According to r²SCAN, tetragonal Ca4 Mg5 Y1 (space group P4/mmm, no. 123) has a bulk modulus B of 29 GPa.
At the r²SCAN level, hexagonal Al12 Rh4 Sr3 (space group P63/mmc, no. 194) shows a bulk modulus B of 107 GPa.
According to r²SCAN, ScHfCoRh (space group F-43m) has a bulk modulus B of 149 GPa.
According to r²SCAN, monoclinic Hf1 Pd4 Ti1 (space group C2/m, no. 12) has a bulk modulus B of 173 GPa.